First-principles data

Q: What does r²SCAN on HSE06 geometries give for the Mn(Ti) defect in antiferrodistortive SrTiO3 (charge -1, spin 2, about C1 symmetry, nucleus: O with 1 Ti at 1.93 Å, 1 Mn at 1.95 Å and 4 Sr at 2.62 to 2.87 Å, 1.95 Å from the atom with the most spin) (remark: some of the distortion may be the host's own; in a test radical the isotropic part was over 25% off the all-electron value)?
A: The isotropic hyperfine interaction with the oxygen-17 nucleus is -4.52 MHz and the anisotropic ¹⁷O hyperfine coupling constant b (A∥ = a + 2b) is 0.98 MHz.